Calculations on the lutetium–tantalum complex (Lu_Hf–Ta_Hf) in monoclinic HfO2 [P21/c] (charge +1, spin 1/2, about C1 symmetry, nucleus: O with 2 Hf at 2.14 to 2.16 Å and 1 Lu at 2.33 Å, with the most spin) with r2SCAN on HSE06 geometries (remark: in a test radical the isotropic part was over 25% off the all-electron value) yield an isotropic part of the ¹⁷O hyperfine tensor of -76.6 MHz and an axial component of the ¹⁷O hyperfine tensor, (A∥ − A_iso)/2 of -97.1 MHz. Calculations on the carbon–titanium complex (C_O–Ti_Zr) in monoclinic ZrO2 [P21/c] (charge +1, spin 1/2, on the O site with 3 Zr at a mean 2.09 Å, about C1 symmetry, nucleus: O with 1 C at 1.37 Å, 1 Ti at 2.06 Å and 2 Zr at 2.38 to 2.61 Å, 1.37 Å from the atom with the most spin) with DD-PBE0 on HSE06 geometries (remark: this charge is never the stable one) yield an isotropic part of the ¹⁷O hyperfine tensor of -14.0 MHz, an axial component of the ¹⁷O hyperfine tensor, (A∥ − A_iso)/2 of -19.4 MHz, a ¹⁷O NQCC of -6.58 MHz and a site spin magnetisation (Voronoi-cell integration) of 0.118 electrons. With DD-PBE0 on HSE06 geometries, we obtain for C on O's site next to Y on Al's site in α-Al2O3 [R-3c] (charge 0, spin 1, about C1 symmetry, nucleus: O with 3 Al at 1.83 to 2.02 Å and 1 Y at 2.26 Å, 2.69 Å from the atom with the most spin) an isotropic part of the ¹⁷O hyperfine tensor of -13.0 MHz, an axial component of the ¹⁷O hyperfine tensor, (A∥ − A_iso)/2 of -4.32 MHz, a ¹⁷O NQCC of 2.80 MHz and a site spin magnetisation (Voronoi-cell integration) of 0.050 electrons. Calculations on La on Zr's site in ZrSiO4 [I41/amd] (charge 0, spin 1/2, about C1 symmetry, nucleus: O with 1 Si at 1.65 Å and 1 Zr at 2.11 Å, with the most spin) with DD-PBE0 on HSE06 geometries (remark: the defect's images may have set the spin's place) yield an isotropic part of the ¹⁷O hyperfine tensor of -56.8 MHz, an axial component of the ¹⁷O hyperfine tensor, (A∥ − A_iso)/2 of -91.7 MHz, a ¹⁷O NQCC of -9.33 MHz and a site spin magnetisation (Voronoi-cell integration) of 0.561 electrons. With PBEsol on HSE06 geometries, we obtain for As on Ga's site in β-Ga2O3 [C2/m] (charge +1, spin 1/2, on the Ga site with 4 O at a mean 1.84 Å, about Cs symmetry, nucleus: O with 1 As at 1.80 Å and 2 Ga at 1.96 Å, 1.8 Å from the atom with the most spin) (remark: this charge is never the stable one) an isotropic part of the ¹⁷O hyperfine tensor of -139 MHz, an axial component of the ¹⁷O hyperfine tensor, (A∥ − A_iso)/2 of -28.8 MHz and a site spin magnetisation (Voronoi-cell integration) of 0.174 electrons. With DD-PBE0 on HSE06 geometries, we obtain for Sr on Hf's site next to W on Hf's site in HfZrO4 [Pc] (polar orthorhombic phase, Hf and Zr in alternate (001) planes, charge -2, spin 1, about C1 symmetry, nucleus: O with 1 Zr at 1.97 Å, 1 W at 2.00 Å and 1 Sr at 2.26 Å, 2.0 Å from the atom with the most spin) an isotropic part of the ¹⁷O hyperfine tensor of -0.34 MHz, an axial component of the ¹⁷O hyperfine tensor, (A∥ − A_iso)/2 of -2.85 MHz, a ¹⁷O NQCC of -2.75 MHz and a site spin magnetisation (Voronoi-cell integration) of 0.085 electrons. Calculations on S on O's site in wurtzite ZnO [P63mc] (charge +1, spin 1/2, about C1 symmetry, nucleus: O with 4 Zn at 1.96 to 1.98 Å, 3.24 Å from the atom with the most spin) with r2SCAN on HSE06 geometries (remark: this charge is never the stable one; not fully relaxed; probably depends on the cell's size; sensitive to the k-mesh; rough, as it's sensitive to the k-mesh; in a test radical the isotropic part was over 25% off the all-electron value) yield an isotropic part of the ¹⁷O hyperfine tensor of -2.38 MHz and an axial component of the ¹⁷O hyperfine tensor, (A∥ − A_iso)/2 of -3.33 MHz. With PBEsol on HSE06 geometries, we obtain for the nitrogen–nitrogen complex (N_O–N_O) in alpha-quartz GeO2 [P3121] (charge -1, spin 1/2, about C1 symmetry, nucleus: O with 2 Ge at 1.72 to 1.79 Å, 5.78 Å from the atom with the most spin) (remark: this charge is never the stable one) an isotropic part of the ¹⁷O hyperfine tensor of -10.9 MHz, an axial component of the ¹⁷O hyperfine tensor, (A∥ − A_iso)/2 of -1.51 MHz, a ¹⁷O NQCC of -7.87 MHz and a site spin magnetisation (Voronoi-cell integration) of 0.010 electrons. Calculations on the aluminum–molybdenum complex (Al_In–Mo_In) in cubic In2O3 (charge +2, spin 1/2, on the In site with 6 O at a mean 2.18 Å and the In site with 6 O at a mean 2.19 Å, about C1 symmetry, nucleus: O with 1 Mo at 1.94 Å and 3 In at 2.23 to 2.35 Å, 1.94 Å from the atom with the most spin) with HSE06 hybrid DFT yield an isotropic part of the ¹⁷O hyperfine tensor of -2.79 MHz, an axial component of the ¹⁷O hyperfine tensor, (A∥ − A_iso)/2 of -8.27 MHz, a ¹⁷O NQCC of 1.92 MHz, an asymmetry parameter η of 0.14, a site spin magnetisation (Voronoi-cell integration) of 0.052 electrons and a p-orbital spin population in the atom's PAW sphere of 0.024 electrons. Calculations on the tin–copper complex (Sn_Si–Cu_i) in alpha-quartz SiO2 (charge 0, spin 1/2, about C1 symmetry, nucleus: O with 1 Si at 1.61 Å, 1 Cu at 1.97 Å and 1 Sn at 2.10 Å, 2.1 Å from the atom with the most spin) with HSE06 hybrid DFT (remark: this charge is never the stable one) yield an isotropic part of the ¹⁷O hyperfine tensor of -16.6 MHz, an axial component of the ¹⁷O hyperfine tensor, (A∥ − A_iso)/2 of -1.59 MHz, a site spin magnetisation (Voronoi-cell integration) of 0.008 electrons, a net s-electron spin within the atom's projector augmented-wave sphere of 0.002 electrons and a p-orbital spin population in the atom's PAW sphere of 0.005 electrons. Calculations on the boron–titanium complex (B_Mg–Ti_Mg) in cubic MgO [Fm-3m] (charge +1, spin 1, about C1 symmetry, nucleus: O with 5 Mg at 2.09 to 2.13 Å and 1 Ti at 2.13 Å, 2.13 Å from the atom with the most spin) with PBEsol on HSE06 geometries yield an isotropic part of the ¹⁷O hyperfine tensor of -0.45 MHz, an axial component of the ¹⁷O hyperfine tensor, (A∥ − A_iso)/2 of -2.54 MHz, a ¹⁷O NQCC of 0.69 MHz and a site spin magnetisation (Voronoi-cell integration) of 0.040 electrons.